r²SCAN predicts that Hf3Cu2Ga4 [C2/m, #12] has an imaginary dielectric function ε2 (interband only) at 3 eV of 14 and an imaginary dielectric function ε2 (interband only) at 5 eV of 13.
r²SCAN gives Co8N [Fm-3m, #225] an imaginary dielectric function ε2 (interband only) at 3 eV of 18 and an imaginary dielectric function ε2 (interband only) at 5 eV of 6.9.
r²SCAN predicts that Sr4Ge5Si2 [P2/m, #10] has an imaginary dielectric function ε2 (interband only) at 0.5 eV of 39, an imaginary dielectric function ε2 (interband only) at 0.75 eV of 33, an imaginary dielectric function ε2 (interband only) at 1 eV of 28, an imaginary dielectric function ε2 (interband only) at 1.25 eV of 23, an imaginary dielectric function ε2 (interband only) at 1.5 eV of 18 and an imaginary dielectric function ε2 (interband only) at 2 eV of 16.
r²SCAN gives Sr8PdGe2 [C2/m, #12] an imaginary dielectric function ε2 (interband only) at 3 eV of 8.2 and an imaginary dielectric function ε2 (interband only) at 5 eV of 3.0.
r²SCAN gives IrCuGa2 [Cmme, #67] an imaginary dielectric function ε2 (interband only) at 0.5 eV of 3.4, an imaginary dielectric function ε2 (interband only) at 0.75 eV of 7.3, an imaginary dielectric function ε2 (interband only) at 1 eV of 12, an imaginary dielectric function ε2 (interband only) at 1.25 eV of 17, an imaginary dielectric function ε2 (interband only) at 1.5 eV of 25 and an imaginary dielectric function ε2 (interband only) at 2 eV of 24.
r²SCAN predicts that rhodium ditelluride [C2/m, #12] has an imaginary dielectric function ε2 (interband only) at 0.5 eV of 23, an imaginary dielectric function ε2 (interband only) at 0.75 eV of 18, an imaginary dielectric function ε2 (interband only) at 1 eV of 22, an imaginary dielectric function ε2 (interband only) at 1.25 eV of 21, an imaginary dielectric function ε2 (interband only) at 1.5 eV of 21 and an imaginary dielectric function ε2 (interband only) at 2 eV of 25.
r²SCAN gives CrFeRu2 [P4/mmm, #123] an imaginary dielectric function ε2 (interband only) at 3 eV of 25 and an imaginary dielectric function ε2 (interband only) at 5 eV of 7.2.
r²SCAN gives LaCu2Al [R-3m, #166] an imaginary dielectric function ε2 (interband only) at 3 eV of 8.3 and an imaginary dielectric function ε2 (interband only) at 5 eV of 6.7.
r²SCAN predicts that U2SbO2 [I4/mmm, #139] has an imaginary dielectric function ε2 (interband only) at 0.5 eV of 13, an imaginary dielectric function ε2 (interband only) at 0.75 eV of 15, an imaginary dielectric function ε2 (interband only) at 1 eV of 10, an imaginary dielectric function ε2 (interband only) at 1.25 eV of 9.2, an imaginary dielectric function ε2 (interband only) at 1.5 eV of 16 and an imaginary dielectric function ε2 (interband only) at 2 eV of 8.4.
r2SCAN+rVV10 gives Ca3BiP [P2/m, #10] an imaginary dielectric function ε2 (interband only) at 3 eV of 10 and an imaginary dielectric function ε2 (interband only) at 5 eV of 6.8.
r²SCAN gives LaRh6In5 [Cmmm, #65] an imaginary dielectric function ε2 (interband only) at 3 eV of 13 and an imaginary dielectric function ε2 (interband only) at 5 eV of 9.7.
r²SCAN predicts that La3Ir4Ga2 [C2/m, #12] has an imaginary dielectric function ε2 (interband only) at 3 eV of 14 and an imaginary dielectric function ε2 (interband only) at 5 eV of 7.9.
r²SCAN predicts that NbMo14Al [Cmmm, #65] has an imaginary dielectric function ε2 (interband only) at 0.5 eV of 150, an imaginary dielectric function ε2 (interband only) at 0.75 eV of 89, an imaginary dielectric function ε2 (interband only) at 1 eV of 60, an imaginary dielectric function ε2 (interband only) at 1.25 eV of 40, an imaginary dielectric function ε2 (interband only) at 1.5 eV of 32 and an imaginary dielectric function ε2 (interband only) at 2 eV of 30.
r²SCAN gives Y2PdPtIn4 [Amm2, #38] an imaginary dielectric function ε2 (interband only) at 0.5 eV of 45, an imaginary dielectric function ε2 (interband only) at 0.75 eV of 29, an imaginary dielectric function ε2 (interband only) at 1 eV of 29, an imaginary dielectric function ε2 (interband only) at 1.25 eV of 24, an imaginary dielectric function ε2 (interband only) at 1.5 eV of 24 and an imaginary dielectric function ε2 (interband only) at 2 eV of 20.
r²SCAN predicts that Sc2Ir2Ga3Al [Cm, #8] has an imaginary dielectric function ε2 (interband only) at 0.5 eV of 48, an imaginary dielectric function ε2 (interband only) at 0.75 eV of 37, an imaginary dielectric function ε2 (interband only) at 1 eV of 32, an imaginary dielectric function ε2 (interband only) at 1.25 eV of 26, an imaginary dielectric function ε2 (interband only) at 1.5 eV of 21 and an imaginary dielectric function ε2 (interband only) at 2 eV of 16.
r2SCAN+rVV10 predicts that Ca2LaInN [P4/mmm, #123] has an imaginary dielectric function ε2 (interband only) at 3 eV of 13 and an imaginary dielectric function ε2 (interband only) at 5 eV of 7.4.
r²SCAN predicts that WPd5Au4 [P4/mmm] has an imaginary dielectric function ε2 (interband only) at 3 eV of 13 and an imaginary dielectric function ε2 (interband only) at 5 eV of 6.5.
r²SCAN predicts that CaYCu2Ga4 [Amm2] has an imaginary dielectric function ε2 (interband only) at 3 eV of 15 and an imaginary dielectric function ε2 (interband only) at 5 eV of 7.5.
r²SCAN gives SrPdCu2Si [Imm2, #44] an imaginary dielectric function ε2 (interband only) at 0.5 eV of 35, an imaginary dielectric function ε2 (interband only) at 0.75 eV of 27, an imaginary dielectric function ε2 (interband only) at 1 eV of 19, an imaginary dielectric function ε2 (interband only) at 1.25 eV of 29, an imaginary dielectric function ε2 (interband only) at 1.5 eV of 19 and an imaginary dielectric function ε2 (interband only) at 2 eV of 13.
r²SCAN gives VW4Mo2 [P-1, #2] an imaginary dielectric function ε2 (interband only) at 3 eV of 22 and an imaginary dielectric function ε2 (interband only) at 5 eV of 23.
r²SCAN gives SrIr3Si2 [Imma, #74] an imaginary dielectric function ε2 (interband only) at 3 eV of 11 and an imaginary dielectric function ε2 (interband only) at 5 eV of 6.0.
r²SCAN predicts that LiNi2Si [Fm-3m, #225] has an imaginary dielectric function ε2 (interband only) at 3 eV of 6.7 and an imaginary dielectric function ε2 (interband only) at 5 eV of 7.1.
r²SCAN gives Sc2PtSe [Cmcm, #63] an imaginary dielectric function ε2 (interband only) at 3 eV of 9.1 and an imaginary dielectric function ε2 (interband only) at 5 eV of 8.9.
r²SCAN predicts that Ni3Zn2Sn2 [R3m] has an imaginary dielectric function ε2 (interband only) at 3 eV of 11 and an imaginary dielectric function ε2 (interband only) at 5 eV of 11.